β-Ba3Ge4 in P42/mnm
functional: HSE06
computed band gap: 0.3 eV

TiK2SeS2 in Cmcm
functional: r2SCAN+rVV10
computed band gap: 1.2 eV

HgS in Fddd
functional: HSE06
computed band gap: 1.2 eV
measured: HgS (α (cinnabar, hexagonal), P3121): band gap 2.0 eV

MnPb2CsCl8 in P-1
functional: HSE06
computed band gap: 2.0 eV

ScZrNi2Sb2 in I-42d
functional: HSE06
computed band gap: 0.0 eV

Mn2TeSe2 in Immm
functional: r2SCAN
computed band gap: 0.0 eV

BaK2SbF in P4/mmm
functional: HSE06
computed band gap: 1.1 eV

NiPSe in Pmn21
functional: HSE06
computed band gap: 0.0 eV

ReBaF8 in P4/nmm
functional: HSE06
computed band gap: 3.3 eV

NpAcLaN4 in I4mm
functional: r2SCAN
computed band gap: 1.4 eV

Al2CaF8 in C2/c
functional: HSE06
computed band gap: 9.8 eV

In2Ga6Sn in P-3m1
functional: r2SCAN
computed band gap: 0.0 eV

TiInCuSe3 in Cmcm
functional: HSE06
computed band gap: 0.2 eV

Tl3SrZn2F9 in P-3m1
functional: HSE06
computed band gap: 5.2 eV

NaTlMnCl4 in P21/m
functional: HSE06
computed band gap: 4.9 eV

AuLaSrS3 in P21/m
functional: HSE06
computed band gap: 1.1 eV

Zr3HfS8 in R-3m
functional: HSE06
computed band gap: 1.6 eV

K2BiO3 in C2/m
functional: HSE06
computed band gap: 0.0 eV

Sn3PdMg4 in P4/mmm
functional: r2SCAN
computed band gap: 0.0 eV

Sn2Pt5La in Immm
functional: r2SCAN
computed band gap: 0.0 eV

AlRhTiMg in F-43m
functional: HSE06
computed band gap: 1.1 eV

PdN2F3 in C2/m
functional: HSE06
computed band gap: 2.1 eV

Ni4FeZr in F-43m
functional: r2SCAN
computed band gap: 0.0 eV

ZnBa2SbAs in P21/m
functional: HSE06
computed band gap: 0.8 eV